Compound; Symmetry; Theory; Result
CuZnPtO4; Imma, orthorhombic; r²SCAN; "root-mean-square displacement of Cu along one axis at 0 K 0.039 angstrom; root-mean-square displacement of Zn along one axis at 0 K 0.041 angstrom; root-mean-square displacement of Pt along one axis at 0 K 0.025 angstrom; root-mean-square displacement of O along one axis at 0 K 0.051 angstrom"
BaGdFe2O5; Pmma, orthorhombic; r2SCAN+U; "root-mean-square displacement of Ba along one axis at 0 K 0.038 angstrom; root-mean-square displacement of Gd along one axis at 0 K 0.033 angstrom; root-mean-square displacement of Fe along one axis at 0 K 0.039 angstrom; root-mean-square displacement of O along one axis at 0 K 0.060 angstrom"
rhombohedral SmOF; -; r²SCAN; "root-mean-square displacement of Sm along one axis at 0 K 0.030 angstrom; root-mean-square displacement of O along one axis at 0 K 0.053 angstrom; root-mean-square displacement of F along one axis at 0 K 0.059 angstrom"
AgCd2GaSe4; I-42m, tetragonal; r2SCAN+rVV10; "root-mean-square displacement of Ag along one axis at 0 K 0.056 angstrom; root-mean-square displacement of Cd along one axis at 0 K 0.048 angstrom; root-mean-square displacement of Ga along one axis at 0 K 0.045 angstrom; root-mean-square displacement of Se along one axis at 0 K 0.046 angstrom"
Eu2PdH4; Pnma, orthorhombic; r²SCAN; "root-mean-square displacement of Eu along one axis at 0 K 0.039 angstrom; root-mean-square displacement of Pd along one axis at 0 K 0.042 angstrom; root-mean-square displacement of H along one axis at 0 K 0.167 angstrom"
B2 USb; -; r2SCAN+rVV10; "root-mean-square displacement of U along one axis at 0 K 0.032 angstrom; root-mean-square displacement of Sb along one axis at 0 K 0.037 angstrom"
Ba2Se3; Cmc21; r2SCAN+rVV10; "root-mean-square displacement of Ba along one axis at 0 K 0.045 angstrom; root-mean-square displacement of Se along one axis at 0 K 0.051 angstrom"
Cr2UO6; P-31m; r2SCAN+U; "root-mean-square displacement of Cr along one axis at 0 K 0.036 angstrom; root-mean-square displacement of U along one axis at 0 K 0.024 angstrom; root-mean-square displacement of O along one axis at 0 K 0.054 angstrom"
NdZnAsO; P4/nmm, tetragonal; r²SCAN; "root-mean-square displacement of Nd along one axis at 0 K 0.033 angstrom; root-mean-square displacement of Zn along one axis at 0 K 0.048 angstrom; root-mean-square displacement of As along one axis at 0 K 0.042 angstrom; root-mean-square displacement of O along one axis at 0 K 0.054 angstrom"
Co(CH4N2S)2(SCN)2; P-1, triclinic; r2SCAN+rVV10; "root-mean-square displacement of Co along one axis at 0 K 0.053 angstrom; root-mean-square displacement of C along one axis at 0 K 0.064 angstrom; root-mean-square displacement of N along one axis at 0 K 0.075 angstrom; root-mean-square displacement of H along one axis at 0 K 0.148 angstrom; root-mean-square displacement of S along one axis at 0 K 0.064 angstrom"
Na3VO3S; R3c, rhombohedral; r²SCAN; "root-mean-square displacement of Na along one axis at 0 K 0.070 angstrom; root-mean-square displacement of V along one axis at 0 K 0.044 angstrom; root-mean-square displacement of O along one axis at 0 K 0.067 angstrom; root-mean-square displacement of S along one axis at 0 K 0.059 angstrom"
Nb2Co2InSb; I-42d; r²SCAN; "root-mean-square displacement of Nb along one axis at 0 K 0.033 angstrom; root-mean-square displacement of Co along one axis at 0 K 0.037 angstrom; root-mean-square displacement of In along one axis at 0 K 0.033 angstrom; root-mean-square displacement of Sb along one axis at 0 K 0.031 angstrom"
Mg2Ni3O8; C2/m, monoclinic; r2SCAN+U; "root-mean-square displacement of Mg along one axis at 0 K 0.051 angstrom; root-mean-square displacement of Ni along one axis at 0 K 0.033 angstrom; root-mean-square displacement of O along one axis at 0 K 0.051 angstrom"
Mg2SnVO6; P1, triclinic; r2SCAN+U; "root-mean-square displacement of Mg along one axis at 0 K 0.049 angstrom; root-mean-square displacement of Sn along one axis at 0 K 0.030 angstrom; root-mean-square displacement of V along one axis at 0 K 0.036 angstrom; root-mean-square displacement of O along one axis at 0 K 0.053 angstrom"
CuBSeS; I212121, orthorhombic; r²SCAN; "root-mean-square displacement of Cu along one axis at 0 K 0.048 angstrom; root-mean-square displacement of B along one axis at 0 K 0.058 angstrom; root-mean-square displacement of Se along one axis at 0 K 0.037 angstrom; root-mean-square displacement of S along one axis at 0 K 0.045 angstrom"
CaP; P-62m, hexagonal; r²SCAN; "root-mean-square displacement of Ca along one axis at 0 K 0.051 angstrom; root-mean-square displacement of P along one axis at 0 K 0.052 angstrom"
Mg2TaMoO6; R3, rhombohedral; r2SCAN+U; "root-mean-square displacement of Mg along one axis at 0 K 0.050 angstrom; root-mean-square displacement of Ta along one axis at 0 K 0.027 angstrom; root-mean-square displacement of Mo along one axis at 0 K 0.031 angstrom; root-mean-square displacement of O along one axis at 0 K 0.053 angstrom"
Ca2BrClF2; P4mm, tetragonal; r2SCAN+rVV10; "root-mean-square displacement of Ca along one axis at 0 K 0.051 angstrom; root-mean-square displacement of Br along one axis at 0 K 0.046 angstrom; root-mean-square displacement of Cl along one axis at 0 K 0.057 angstrom; root-mean-square displacement of F along one axis at 0 K 0.060 angstrom"
wurtzite BP; P63mc; r²SCAN; "root-mean-square displacement of B along one axis at 0 K 0.051 angstrom; root-mean-square displacement of P along one axis at 0 K 0.039 angstrom"
Rb3CeAc2S6; C2/m; r2SCAN+rVV10; "root-mean-square displacement of Rb along one axis at 0 K 0.052 angstrom; root-mean-square displacement of Ce along one axis at 0 K 0.037 angstrom; root-mean-square displacement of Ac along one axis at 0 K 0.033 angstrom; root-mean-square displacement of S along one axis at 0 K 0.055 angstrom"
RbLiF2; C2/c; r²SCAN; "root-mean-square displacement of Rb along one axis at 0 K 0.052 angstrom; root-mean-square displacement of Li along one axis at 0 K 0.079 angstrom; root-mean-square displacement of F along one axis at 0 K 0.074 angstrom"
Li4TaN3; Ibca, orthorhombic; r²SCAN; "root-mean-square displacement of Li along one axis at 0 K 0.080 angstrom; root-mean-square displacement of Ta along one axis at 0 K 0.027 angstrom; root-mean-square displacement of N along one axis at 0 K 0.055 angstrom"
Ba2MgMoO6; Fm-3m; r²SCAN; "root-mean-square displacement of Ba along one axis at 0 K 0.035 angstrom; root-mean-square displacement of Mg along one axis at 0 K 0.050 angstrom; root-mean-square displacement of Mo along one axis at 0 K 0.030 angstrom; root-mean-square displacement of O along one axis at 0 K 0.057 angstrom"
UGeO4; I41/a, tetragonal; r2SCAN+U; "root-mean-square displacement of U along one axis at 0 K 0.026 angstrom; root-mean-square displacement of Ge along one axis at 0 K 0.034 angstrom; root-mean-square displacement of O along one axis at 0 K 0.056 angstrom"